Simulation summary

C6H18B3Cl6N3Ge3 in R3c, with the lattice vectors of C6H18B3Cl6N3Si3
functional: SevenNet-0+D3(BJ) (machine-learned potential)
C44: 6.27 GPa
Poisson's ratio (Voigt–Reuss–Hill average): 0.300

RbIF in I4/mmm
functional: PET-MAD-S 1.6 (machine-learned potential)
C44: 2.52 GPa
Poisson's ratio (Voigt–Reuss–Hill average): 0.349

ordered Ge0.5Sn0.5Te in P4/mmm
functional: PET-OMat-S (machine-learned potential)
C44: 12.72 GPa
Poisson's ratio (Voigt–Reuss–Hill average): 0.264
longitudinal wave velocity of the polycrystalline aggregate: 3.459 km s⁻¹
transverse elastic wave velocity in the polycrystal: 1.959 km s⁻¹
ΘD (elastic): 208.6 K

MoTa5 in P-3m1
functional: MACE-MPA-0 (machine-learned potential)
C44: 57.90 GPa
Poisson's ratio (Voigt–Reuss–Hill average): 0.404
longitudinal wave velocity of the polycrystalline aggregate: 4.228 km s⁻¹
transverse elastic wave velocity in the polycrystal: 1.694 km s⁻¹
ΘD (elastic): 219.0 K

VCr7 in I4/mmm
functional: SevenNet-l3i5 (machine-learned potential)
C44: 99.32 GPa
Poisson's ratio (Voigt–Reuss–Hill average): 0.354
longitudinal wave velocity of the polycrystalline aggregate: 6.942 km s⁻¹
transverse elastic wave velocity in the polycrystal: 3.298 km s⁻¹
ΘD (elastic): 485.5 K

Rb2Cd2SbBi in P4mm
functional: r2SCAN
C44: 7.64 GPa
Poisson's ratio (Voigt–Reuss–Hill average): 0.277
longitudinal wave velocity of the polycrystalline aggregate: 2.518 km s⁻¹
transverse elastic wave velocity in the polycrystal: 1.398 km s⁻¹
ΘD (elastic): 141.1 K

Bi3Mg4Cs in P4/mmm
functional: PET-OMat-S (machine-learned potential)
C44: 8.05 GPa
Poisson's ratio (Voigt–Reuss–Hill average): 0.268
longitudinal wave velocity of the polycrystalline aggregate: 2.560 km s⁻¹
transverse elastic wave velocity in the polycrystal: 1.441 km s⁻¹
ΘD (elastic): 146.1 K

ordered Ga0.5Al1.5NP in P3m1
functional: MACE-MPA-0 (machine-learned potential)
C44: 39.38 GPa
Poisson's ratio (Voigt–Reuss–Hill average): 0.309
calculated Vickers hardness (empirical relation): 6.533 GPa
longitudinal wave velocity of the polycrystalline aggregate: 6.982 km s⁻¹
transverse elastic wave velocity in the polycrystal: 3.671 km s⁻¹
ΘD (elastic): 489.6 K

Mg5Na in P6/mmm
functional: SevenNet-l3i5 (machine-learned potential)
C44: 13.22 GPa
Poisson's ratio (Voigt–Reuss–Hill average): 0.289
longitudinal wave velocity of the polycrystalline aggregate: 5.362 km s⁻¹
transverse elastic wave velocity in the polycrystal: 2.923 km s⁻¹
ΘD (elastic): 322.3 K

Fe4PdMn4 in I4/mmm
functional: SevenNet-l3i5 (machine-learned potential)
C44: 120.2 GPa
Poisson's ratio (Voigt–Reuss–Hill average): 0.297
longitudinal wave velocity of the polycrystalline aggregate: 6.323 km s⁻¹
transverse elastic wave velocity in the polycrystal: 3.400 km s⁻¹
ΘD (elastic): 504.4 K

ordered Ba0.5Ca0.5Y2O4 in F-43m
functional: PBEsol
C44: 50.57 GPa
Poisson's ratio (Voigt–Reuss–Hill average): 0.348
longitudinal wave velocity of the polycrystalline aggregate: 5.932 km s⁻¹
transverse elastic wave velocity in the polycrystal: 2.866 km s⁻¹
ΘD (elastic): 377.4 K

Al5Co2Ta in I4/mmm
functional: MACE-MPA-0 (machine-learned potential)
C44: 110.3 GPa
Poisson's ratio (Voigt–Reuss–Hill average): 0.241
longitudinal wave velocity of the polycrystalline aggregate: 6.510 km s⁻¹
transverse elastic wave velocity in the polycrystal: 3.803 km s⁻¹
ΘD (elastic): 523.6 K